DFT results

Calculations on MgCdS2 (P-4m2) with G0W0 from r2SCAN (with r2SCAN's spin-orbit coupling added) yield a theoretical spin-orbit-corrected G0W0 minimum direct gap of 3.73 eV and a theoretical E_g,dir − E_g (G0W0+SOC) of 0.00 eV.
Calculations on AlNbO6Sn2 (No. 146) with r2SCANh yield a formation enthalpy of -2.37 eV atom⁻¹.
With r2SCAN, we obtain for Ag8MgNi10Pt17 (No. 164) (remark: the magnetic order is undecided) a highest magnetic moment on any atom of 1.11 μ_B, a μ_0M_s of 0.00 T, a spin polarization ratio at the Fermi energy (absolute value) of 0.00 % and an energy change from FM to the most stable non-FM ordering of -3.1 meV per magnetic atom.
With r2SCAN, we obtain for Pt4Ga3Ge4 (R-3m) a net magnetization of 0.00 μB per atom.
With r2SCAN+rVV10, we obtain for CaSe2Sn (210) (No. 123) a specific surface energy of 0.55 J/m².
Calculations on As2CoCu5Se4 (No. 187) with r2SCAN yield a formation enthalpy of -0.04 eV atom⁻¹.
With a learned potential, on a structure that the potential relaxed and DFT didn't, we obtain for LiTe5Zr (No. 63) a mean atomic volume of the structure optimised with a machine-learned potential and not with DFT of 32.28 Å^3/atom, a ΔE_f with both energy and relaxation from an ML potential instead of DFT of -0.590 eV atom⁻¹ and a ΔE_MLIP vs. competing phases (MLIP-relaxed, not DFT-relaxed) of 157 meV/atom.
Calculations on BCuF6 (001) (No. 12) with HSE06, as a correction to r2SCAN+rVV10 yield an ionization potential from the HSE06 hybrid functional of 12.30 eV and a HSE06 electron affinity of the most stable surface of 9.55 eV.
Calculations on Ge7Hf16O64RuZr8 (No. 111) with r2SCAN yield a volume of 10.9 Å^3/atom.
Calculations on Cd2PbS3 (No. 164) with r2SCAN+rVV10 yield a volume of 21.9 Å^3/atom.
Calculations on AgNb3Se6 (No. 36) with r2SCAN (remark: the magnetic order is undecided) yield a highest magnetic moment on any atom of 0.29 μ_B, a μ_0M_s of 0.00 T, a spin polarization ratio at the Fermi energy (absolute value) of 0.00 % and an energy change from FM to the most stable non-FM ordering of -5 meV per magnetic atom.
With r2SCAN, we obtain for CSc3Si (No. 63) a ρ of 3.36 g/cm3, an energy above the convex hull of competing phases of 50 meV/atom, a cohesive energy E_c of 5.60 eV atom⁻¹ and a density of states at the Fermi level of 0.44 per eV per atom.
With r2SCAN+rVV10, we obtain for Hg8Mg2S9Se (No. 81) an incompressibility of 60 GPa.
Calculations on Ca3O16Sc8Y (No. 6) with r2SCAN yield a net magnetization of 0.00 μB per atom.
With r2SCAN, we obtain for the (001) surface of ThHfTa2N6 (Pmc21) a specific surface energy of 1.57 J/m².
With the study of doping limits (r2SCAN+rVV10, against HSE06's band edges), we obtain for C2N4Ti (No. 60) an upper limit of the Fermi level under n-type doping, measured down from the CBM of -0.13 eV.